r2SCAN+rVV10 predicts that orthorhombic rubidium cerium sulfide Rb$_{2}$Ce$_{2}$S$_{5}$ [Cmce, #64] has a shear modulus of 21 GPa and a Young's modulus of 54 GPa.
r²SCAN gives tetragonal titanium tantalum oxide Ti$_{3}$TaO$_{8}$ [P$\bar{4}$m2, #115] a shear modulus of 62 GPa and a Young's modulus of 168 GPa.
r²SCAN gives cubic ordered Mg$_{0.5}$Zn$_{0.5}$Cu [Fm$\bar{3}$m, #225] a shear modulus of 40 GPa and a Young's modulus of 105 GPa.
r²SCAN gives hexagonal hafnium bismuth nitride Hf$_{2}$BiN [P6$_{3}$/mmc, #194] a shear modulus of 56 GPa and a Young's modulus of 149 GPa.
r2SCAN+rVV10 predicts that cubic gold niobium telluride Au$_{3}$NbTe$_{4}$ [P$\bar{4}$3m, #215] has a shear modulus of 19 GPa and a Young's modulus of 47 GPa.
r²SCAN gives monoclinic lithium beryllium oxide Li$_{6}$BeO$_{4}$ [C2/c, #15] a shear modulus of 65 GPa and a Young's modulus of 159 GPa.
r²SCAN gives cubic Sr$_{2}$MgSbO$_{6}$ [Fm$\bar{3}$m, #225] a shear modulus of 70 GPa and a Young's modulus of 179 GPa.
r2SCAN+rVV10 predicts that orthorhombic tantalum selenide Ta$_{5}$Se$_{8}$ [Pmma, #51] has a shear modulus of 61 GPa and a Young's modulus of 150 GPa.
r²SCAN predicts that trigonal Na$_{2}$LiMgB$_{6}$C$_{6}$ [P312, #149] has a shear modulus of 85 GPa and a Young's modulus of 212 GPa.
r²SCAN gives tetragonal ThBeSbN [P4/nmm, #129] a shear modulus of 36.9 GPa and a Young's modulus of 95.7 GPa.
r2SCAN+rVV10 predicts that monoclinic vanadium tungsten oxide V$_{2}$WO$_{8}$ [Cm, #8] has a shear modulus of 55 GPa and a Young's modulus of 142 GPa.
r2SCAN+rVV10 predicts that monoclinic Ta(AsO$_{3}$)(TeO$_{3}$) [P2$_{1}$, #4] has a shear modulus of 31 GPa and a Young's modulus of 74 GPa.